Computed values

With r²SCAN molecular dynamics, we obtain for the recoil ejection of C from the surface of bare TaC(100) (kick along the outward normal to the C atom, which has 5 C-Ta bonds to the surface and is outermost, 0.79 nm² cell at 0 K) (remark: not checked against measurements) an outward kinetic energy left to the C once it has escaped (estimated after a recoil of 9.255 eV) of 0.31 eV and an outward kinetic energy left to the C once it has escaped (estimated after a recoil of 12.66 eV) of 3.72 eV.